| Formula | Symmetry | System | Method | Remark | ΔEf [eV] |
|---|---|---|---|---|---|
| ZrCl | - | neutral Zr vacancy in a sheet, 36-atom cell, Zr-rich | SOGGA | doubtful: it includes the strain energy of another functional's geometry | 3.05 |
| Co2In3 | P-3m1 | neutral cobalt monovacancy (V_Co), 30-atom supercell, In-rich conditions | HSE06 | doubtful: it includes the strain energy of another functional's geometry | -1.65 |